Relaxed structures from a DFT study of O on S's site at the perfect screw dislocation in ZnS (F-43m)

They can include metastable forms and reference structures, such as a clean host or a free molecule. Learned potentials proposed many of the starting structures, and made any amorphous part.

The defect in the dipole's cell (OS287Zn288), relaxed in r2SCAN:
576
Lattice="20.1315 -18.6379 1.9058 19.5898 18.6379 -1.9058 0 0 15.2456" pbc="T T T"
S 11.766 8.881 -0.844
Zn 27.188 9.745 -0.749
S 16.171 5.772 -0.584
S 22.78 5.857 -0.559
S 24.982 8.975 -0.606
Zn 13.967 9.64 -0.606
Zn 18.363 6.577 -0.522
S 18.371 8.907 -0.497
Zn 20.56 9.711 -0.494
S 13.98 11.958 -0.492
S 20.555 12.04 -0.356
Zn 16.154 12.772 -0.354
Zn 22.744 12.84 -0.412
S 22.698 15.168 -0.181
S 16.121 15.095 -0.094
Zn 18.291 15.906 -0.082
S 1.881 -0.378 0.18
Zn 4.06 0.431 0.225
Zn 37.172 0.353 0.271
Zn 11.91 -2.746 0.389
S 34.988 -0.456 0.37
S 8.466 -0.348 0.412
S 4.034 2.755 0.448
Zn 32.73 3.443 0.638
Zn 6.224 3.541 0.62
Zn 30.566 0.321 0.675
S 6.23 5.868 0.669
S 29.848 -3.548 0.792
S 30.524 2.667 0.821
S 32.716 5.782 0.784
Zn 8.442 6.609 0.894
Zn 29.722 -5.831 0.985
Zn 28.302 6.612 1.004
Zn 10.666 9.671 1.04
Zn 9.793 -5.762 1.13
S 10.657 2.677 1.067
S 28.293 8.947 1.128
Zn 10.632 0.351 1.155
Zn 26.088 3.535 1.171
S 12.864 5.763 1.155
S 26.091 5.863 1.192
S 7.592 -6.557 1.315
S 28.298 -0.256 1.265
Zn 12.869 3.431 1.275
Zn 15.064 6.542 1.311
S 15.072 8.869 1.31
Zn 23.868 9.744 1.319
S 9.802 -3.43 1.364
S 17.284 2.679 1.433
S 23.893 2.756 1.385
S 19.476 5.816 1.386
Zn 21.667 6.62 1.353
S 21.674 8.949 1.401
Zn 17.261 9.672 1.412
Zn 19.471 3.487 1.459
S 17.259 12 1.546
S 23.863 12.075 1.47
Zn 5.291 -2.661 1.647
S 15.119 -0.464 1.552
Zn 17.3 0.351 1.622
Zn 23.894 0.436 1.551
Zn 19.442 12.807 1.568
Zn 28.151 -2.494 1.661
S 21.722 -0.381 1.658
Zn 31.788 -2.826 1.825
S 19.401 15.133 1.802
Zn 21.58 15.941 1.758
S 19.636 -3.516 2.008
Zn 21.807 -2.699 1.976
S 26.161 -3.463 2.059
Zn 15.24 -2.768 2.052
S 5.168 -0.354 2.113
S 38.306 -0.41 2.146
Zn 0.767 0.395 2.108
Zn 19.75 -15.155 2.326
S 17.516 -6.641 2.335
S 24.139 -6.567 2.343
Zn 19.703 -5.842 2.268
S 13.073 -3.562 2.299
Zn 33.85 0.31 2.322
Zn 7.337 0.452 2.322
S 17.558 -15.953 2.376
S 19.748 -12.823 2.429
Zn 21.944 -12.027 2.441
S 21.948 -9.693 2.42
Zn 17.527 -8.972 2.442
Zn 26.355 -5.816 2.448
Zn 15.331 -12.088 2.532
Zn 24.147 -8.906 2.489
Zn 13.103 -5.876 2.548
S 31.659 -0.503 2.515
S 33.835 2.656 2.517
S 7.337 2.769 2.537
S 15.33 -9.755 2.577
S 28.577 -9.696 2.696
Zn 31.615 6.584 2.715
Zn 29.425 3.486 2.762
S 9.548 5.81 2.832
Zn 10.906 -8.919 2.863
S 30.804 -6.652 2.924
Zn 9.542 3.478 2.929
S 29.409 5.821 2.883
S 10.902 -6.584 2.988
Zn 11.761 6.553 3.039
S 11.764 8.879 2.974
S 27.192 2.811 3.08
Zn 24.98 6.644 3.115
Zn 27.19 9.745 3.061
S 11.799 -0.523 3.209
Zn 27.148 0.51 3.183
S 13.972 2.643 3.212
S 16.172 5.772 3.23
S 22.784 5.854 3.248
S 24.984 8.974 3.201
Zn 13.963 9.647 3.205
Zn 32.993 -5.883 3.304
Zn 6.473 -5.782 3.254
Zn 16.167 3.44 3.323
Zn 22.777 3.527 3.293
Zn 18.364 6.577 3.29
S 18.37 8.907 3.317
Zn 20.561 9.711 3.319
S 13.964 11.969 3.314
Zn 8.585 -2.618 3.427
Zn 13.976 0.304 3.413
S 20.59 2.721 3.369
Zn 22.743 12.84 3.401
S 6.418 -3.446 3.505
S 24.995 -0.334 3.479
Zn 20.604 0.395 3.546
S 20.554 12.04 3.458
Zn 16.144 12.773 3.458
S 18.426 -0.42 3.553
S 22.695 15.168 3.635
S 32.992 -3.58 3.657
Zn 35.143 -2.769 3.741
S 16.118 15.097 3.725
Zn 18.289 15.907 3.734
S 22.89 -3.484 3.921
Zn 18.522 -2.737 3.893
Zn 25.029 -2.634 3.907
S 16.352 -3.55 3.973
S 1.883 -0.377 3.992
Zn 4.061 0.431 4.037
Zn 37.182 0.357 4.082
S 20.867 -15.915 4.219
S 20.816 -6.606 4.19
Zn 16.405 -5.872 4.237
Zn 23.007 -5.814 4.22
Zn 11.912 -2.745 4.201
S 34.998 -0.45 4.18
S 8.466 -0.348 4.225
Zn 16.442 -15.192 4.303
Zn 23.056 -15.116 4.263
S 23.056 -12.785 4.35
Zn 18.636 -12.066 4.342
S 18.637 -9.732 4.346
Zn 20.831 -8.939 4.318
S 4.034 2.755 4.26
S 16.439 -12.856 4.423
S 25.26 -9.664 4.414
S 14.216 -6.654 4.442
S 27.479 -6.556 4.407
Zn 6.224 3.541 4.432
Zn 25.254 -11.998 4.466
Zn 14.222 -8.981 4.495
Zn 30.564 0.34 4.491
Zn 32.733 3.452 4.45
S 6.23 5.869 4.48
Zn 27.473 -8.899 4.569
S 29.845 -3.552 4.631
S 30.524 2.681 4.632
S 32.717 5.79 4.596
S 12.014 -9.719 4.738
Zn 8.441 6.61 4.707
Zn 29.707 -5.83 4.804
Zn 28.304 6.621 4.817
Zn 9.795 -5.761 4.941
S 10.657 2.678 4.88
S 28.295 8.955 4.94
Zn 10.663 9.674 4.857
Zn 10.633 0.352 4.967
Zn 26.072 3.574 5.002
S 12.862 5.769 4.972
S 26.087 5.892 5.012
S 7.594 -6.556 5.126
S 28.292 -0.244 5.069
Zn 12.868 3.435 5.088
Zn 15.063 6.545 5.122
S 15.069 8.873 5.12
Zn 23.872 9.74 5.129
S 9.804 -3.429 5.175
S 17.288 2.677 5.244
S 23.886 2.77 5.203
S 19.48 5.813 5.196
Zn 21.672 6.616 5.162
S 21.677 8.946 5.211
Zn 17.259 9.675 5.224
Zn 19.477 3.484 5.269
S 23.865 12.072 5.279
Zn 28.131 -2.484 5.444
S 15.123 -0.464 5.364
Zn 17.305 0.349 5.435
Zn 23.876 0.452 5.373
S 17.253 12.002 5.357
Zn 19.437 12.808 5.38
Zn 5.288 -2.66 5.461
S 21.711 -0.377 5.474
Zn 31.78 -2.815 5.642
S 19.388 15.133 5.623
Zn 21.57 15.941 5.573
S 19.617 -3.518 5.824
Zn 21.78 -2.695 5.797
S 26.145 -3.454 5.863
Zn 15.245 -2.768 5.864
S 5.167 -0.353 5.926
Zn 0.769 0.396 5.921
S 38.308 -0.409 5.959
Zn 19.755 -15.153 6.138
S 17.513 -6.641 6.148
Zn 19.7 -5.843 6.082
S 13.076 -3.56 6.111
Zn 33.855 0.315 6.129
Zn 7.337 0.455 6.134
S 17.563 -15.95 6.188
S 19.75 -12.821 6.241
S 21.947 -9.692 6.232
S 24.132 -6.565 6.154
Zn 15.333 -12.084 6.345
Zn 21.945 -12.026 6.253
Zn 17.527 -8.971 6.255
Zn 24.145 -8.904 6.301
Zn 26.344 -5.809 6.26
S 31.661 -0.496 6.32
S 33.837 2.66 6.326
S 15.33 -9.752 6.389
Zn 13.105 -5.874 6.36
S 7.337 2.772 6.35
S 28.575 -9.695 6.508
Zn 31.616 6.588 6.528
Zn 29.424 3.493 6.575
S 9.548 5.817 6.646
Zn 10.909 -8.915 6.675
S 30.796 -6.648 6.743
Zn 9.542 3.483 6.741
S 29.409 5.827 6.695
S 10.904 -6.581 6.8
S 11.756 8.897 6.799
S 27.189 2.824 6.893
Zn 11.758 6.568 6.855
Zn 24.979 6.65 6.941
Zn 27.191 9.747 6.875
S 11.8 -0.523 7.02
Zn 27.138 0.525 6.985
S 13.974 2.641 7.021
S 16.174 5.772 7.038
S 24.985 8.978 7.018
Zn 13.961 9.649 7.017
Zn 32.984 -5.879 7.119
Zn 6.475 -5.783 7.065
Zn 16.169 3.44 7.132
Zn 22.776 3.532 7.115
S 22.784 5.858 7.064
Zn 18.366 6.575 7.099
S 18.373 8.905 7.124
Zn 20.563 9.709 7.127
S 13.961 11.97 7.124
Zn 8.586 -2.617 7.237
Zn 13.977 0.303 7.223
S 20.591 2.722 7.185
Zn 22.746 12.838 7.209
S 6.42 -3.447 7.315
S 24.99 -0.325 7.29
S 20.557 12.038 7.265
Zn 16.14 12.776 7.272
S 18.428 -0.419 7.369
Zn 20.605 0.397 7.369
S 22.698 15.167 7.443
S 32.976 -3.574 7.475
Zn 35.133 -2.768 7.558
S 16.08 15.098 7.558
Zn 18.26 15.904 7.554
S 22.877 -3.483 7.732
Zn 18.525 -2.736 7.717
Zn 25.008 -2.625 7.71
S 16.354 -3.549 7.79
S 1.88 -0.377 7.806
Zn 4.059 0.433 7.85
Zn 37.182 0.358 7.894
S 20.869 -15.913 8.032
S 20.816 -6.605 8.003
Zn 23.008 -5.813 8.035
Zn 11.913 -2.745 8.012
S 34.996 -0.447 7.99
S 8.466 -0.348 8.036
Zn 16.445 -15.189 8.114
Zn 23.058 -15.114 8.075
Zn 20.833 -8.938 8.131
Zn 16.406 -5.871 8.051
S 4.035 2.758 8.072
S 16.441 -12.854 8.235
S 23.057 -12.783 8.162
Zn 18.638 -12.064 8.154
S 18.639 -9.731 8.159
S 25.259 -9.662 8.225
S 27.471 -6.554 8.216
Zn 6.225 3.547 8.244
Zn 25.255 -11.996 8.277
Zn 14.223 -8.979 8.308
S 14.217 -6.652 8.255
Zn 30.57 0.341 8.298
Zn 32.734 3.454 8.261
S 6.233 5.876 8.292
Zn 27.47 -8.895 8.379
S 30.526 2.682 8.441
S 32.719 5.79 8.407
Zn 8.443 6.623 8.52
S 12.015 -9.716 8.551
Zn 29.698 -5.843 8.629
S 29.828 -3.563 8.559
Zn 28.304 6.617 8.633
S 10.658 2.678 8.691
Zn 10.655 9.71 8.686
Zn 9.796 -5.76 8.753
Zn 10.633 0.352 8.778
Zn 26.082 3.557 8.833
S 12.866 5.765 8.777
S 26.09 5.88 8.831
S 28.295 8.951 8.754
S 7.595 -6.555 8.938
S 28.294 -0.228 8.856
Zn 12.87 3.433 8.897
Zn 15.066 6.545 8.931
S 15.074 8.872 8.927
Zn 23.871 9.744 8.943
S 9.805 -3.429 8.986
S 23.89 2.768 9.021
S 19.478 5.815 9.008
Zn 21.669 6.619 8.976
S 21.676 8.949 9.023
Zn 17.263 9.673 9.031
S 17.286 2.678 9.056
Zn 19.474 3.487 9.082
S 23.865 12.074 9.091
Zn 28.075 -2.454 9.198
S 15.121 -0.464 9.175
Zn 17.302 0.351 9.247
Zn 23.889 0.45 9.2
S 17.259 12 9.161
Zn 19.442 12.805 9.187
Zn 5.29 -2.66 9.27
S 21.721 -0.377 9.293
S 19.397 15.132 9.422
Zn 21.576 15.941 9.378
Zn 31.791 -2.802 9.46
S 19.634 -3.513 9.644
Zn 21.805 -2.694 9.632
S 26.123 -3.453 9.655
Zn 15.243 -2.768 9.677
S 5.168 -0.353 9.736
Zn 0.763 0.395 9.734
S 38.299 -0.411 9.774
Zn 19.704 -5.839 9.896
S 13.075 -3.561 9.924
Zn 33.857 0.317 9.94
Zn 7.337 0.455 9.945
S 17.564 -15.948 9.999
Zn 19.756 -15.151 9.95
S 21.952 -9.688 10.044
S 17.517 -6.639 9.961
S 24.14 -6.56 9.967
S 19.753 -12.819 10.053
Zn 21.948 -12.023 10.065
Zn 17.529 -8.969 10.067
Zn 24.152 -8.898 10.116
Zn 26.355 -5.802 10.08
S 31.664 -0.492 10.128
S 33.837 2.66 10.137
Zn 15.334 -12.083 10.157
S 15.332 -9.751 10.201
Zn 13.105 -5.874 10.172
S 7.337 2.772 10.16
S 28.577 -9.68 10.319
Zn 31.615 6.581 10.341
Zn 29.428 3.479 10.392
Zn 10.908 -8.916 10.488
S 9.55 5.816 10.453
S 29.409 5.814 10.508
S 10.903 -6.582 10.613
S 30.781 -6.605 10.586
Zn 9.542 3.482 10.551
S 11.769 8.883 10.594
S 27.203 2.778 10.716
Zn 11.762 6.558 10.659
Zn 27.19 9.746 10.687
S 11.799 -0.523 10.831
Zn 27.179 0.467 10.826
S 13.973 2.641 10.832
S 16.173 5.772 10.849
Zn 24.977 6.649 10.753
S 24.983 8.977 10.831
Zn 13.969 9.649 10.825
Zn 32.983 -5.885 10.928
Zn 6.475 -5.782 10.877
Zn 16.167 3.441 10.943
Zn 22.773 3.533 10.927
S 22.781 5.859 10.877
Zn 18.364 6.577 10.911
S 18.372 8.907 10.936
Zn 20.562 9.71 10.939
S 13.973 11.967 10.93
Zn 8.586 -2.617 11.048
Zn 13.976 0.303 11.034
S 20.587 2.724 10.996
Zn 22.745 12.84 11.021
S 6.42 -3.446 11.125
S 25.012 -0.334 11.112
S 20.556 12.039 11.077
Zn 16.149 12.77 11.077
S 18.426 -0.418 11.18
Zn 20.603 0.399 11.179
S 32.89 -3.591 11.325
S 16.109 15.093 11.339
S 22.698 15.168 11.252
Zn 18.28 15.905 11.35
Zn 35.061 -2.779 11.395
Zn 18.523 -2.735 11.527
S 16.353 -3.55 11.601
S 22.93 -3.474 11.56
Zn 25.088 -2.633 11.567
S 1.88 -0.377 11.615
Zn 37.165 0.348 11.709
Zn 4.059 0.433 11.659
S 20.869 -15.912 11.844
S 20.824 -6.6 11.815
Zn 23.017 -5.806 11.848
Zn 11.911 -2.745 11.824
S 34.977 -0.457 11.807
S 8.466 -0.348 11.847
Zn 16.446 -15.189 11.925
Zn 23.059 -15.108 11.887
Zn 20.837 -8.934 11.942
Zn 16.405 -5.872 11.862
S 4.035 2.758 11.882
S 16.442 -12.854 12.046
S 23.066 -12.775 11.973
Zn 18.639 -12.063 11.965
S 18.642 -9.729 11.97
S 25.287 -9.638 12.036
S 27.539 -6.482 12.022
Zn 25.265 -11.976 12.089
Zn 14.222 -8.981 12.12
S 14.217 -6.654 12.066
Zn 30.572 0.318 12.126
Zn 32.732 3.44 12.077
Zn 6.224 3.547 12.054
S 6.233 5.875 12.102
Zn 27.5 -8.836 12.189
S 32.716 5.779 12.22
S 30.525 2.657 12.256
Zn 8.443 6.622 12.325
S 12.014 -9.721 12.363
Zn 28.303 6.613 12.442
Zn 29.776 -5.615 12.452
S 10.657 2.677 12.501
Zn 10.668 9.691 12.469
Zn 9.794 -5.761 12.565
Zn 10.632 0.352 12.589
Zn 26.081 3.55 12.632
S 12.865 5.763 12.588
S 26.089 5.872 12.638
S 28.294 8.947 12.564
S 7.593 -6.556 12.75
O 29.93 -3.713 12.703
S 28.351 -0.425 12.65
Zn 12.869 3.431 12.709
Zn 15.065 6.544 12.742
S 15.074 8.87 12.739
S 9.803 -3.429 12.798
S 23.888 2.765 12.829
S 19.476 5.816 12.82
Zn 21.667 6.62 12.788
S 21.674 8.949 12.836
Zn 17.262 9.673 12.844
Zn 23.869 9.744 12.755
S 17.284 2.679 12.867
Zn 19.471 3.487 12.893
S 23.863 12.074 12.903
S 15.119 -0.465 12.986
Zn 23.888 0.446 13.004
S 17.26 12 12.974
Zn 19.443 12.807 12.999
Zn 5.291 -2.66 13.08
Zn 28.435 -2.705 13.081
S 21.719 -0.377 13.1
Zn 17.3 0.351 13.058
S 19.399 15.133 13.23
Zn 21.578 15.941 13.189
Zn 31.612 -2.971 13.304
Zn 21.803 -2.695 13.43
S 19.635 -3.514 13.451
S 26.295 -3.448 13.469
Zn 15.241 -2.768 13.488
S 5.168 -0.353 13.547
Zn 0.763 0.394 13.543
S 38.301 -0.412 13.582
Zn 19.704 -5.84 13.705
S 13.074 -3.562 13.735
S 17.557 -15.956 13.811
Zn 19.75 -15.156 13.762
S 17.517 -6.64 13.772
S 24.152 -6.56 13.775
Zn 33.813 0.272 13.76
Zn 7.337 0.454 13.755
S 19.751 -12.822 13.864
Zn 21.947 -12.024 13.875
S 21.955 -9.688 13.854
Zn 17.527 -8.971 13.878
Zn 24.156 -8.899 13.922
Zn 26.362 -5.801 13.875
Zn 15.331 -12.088 13.969
S 15.331 -9.756 14.012
Zn 13.104 -5.876 13.983
S 31.627 -0.572 13.953
S 33.823 2.63 13.952
S 7.337 2.771 13.971
S 28.581 -9.681 14.125
Zn 29.424 3.471 14.198
Zn 31.612 6.578 14.151
Zn 10.907 -8.919 14.299
S 9.548 5.814 14.263
S 29.407 5.808 14.317
S 10.902 -6.584 14.424
S 30.822 -6.635 14.354
Zn 9.542 3.481 14.361
S 27.206 2.742 14.495
Zn 11.761 6.555 14.47
S 11.798 -0.524 14.642
Zn 27.198 0.42 14.568
S 13.972 2.641 14.644
Zn 24.977 6.646 14.559
Zn 6.473 -5.783 14.688
Zn 22.772 3.531 14.735
Zn 33.006 -5.892 14.754
Zn 13.975 0.302 14.846
S 20.586 2.724 14.807
Zn 16.166 3.441 14.756
S 6.419 -3.446 14.937
Zn 8.585 -2.617 14.86
S 25.018 -0.352 14.902
S 18.425 -0.419 14.989
Zn 20.601 0.398 14.986
S 32.986 -3.592 15.089
Zn 35.131 -2.774 15.173
S 22.935 -3.482 15.347
Zn 18.522 -2.736 15.333
Zn 25.096 -2.655 15.313
S 16.352 -3.55 15.41
S 20.825 -6.604 15.624
S 20.866 -15.915 15.654
Zn 16.43 -15.205 15.737
Zn 23.055 -15.115 15.697
Zn 16.404 -5.872 15.672
Zn 23.018 -5.813 15.653
S 23.057 -12.784 15.784
Zn 18.633 -12.069 15.775
S 18.639 -9.734 15.78
S 25.265 -9.662 15.848
Zn 20.835 -8.938 15.751
S 27.488 -6.554 15.837
S 16.436 -12.865 15.857
Zn 25.256 -11.996 15.9
Zn 14.22 -8.983 15.93
S 14.216 -6.655 15.877
Zn 27.477 -8.893 16.002
S 12.012 -9.724 16.173
